First-principles data

We ran DFT (r2SCAN) on rhombohedral Sc₄C₃ (R3̄m) and found that its ΔE_f is -0.52 eV per atom.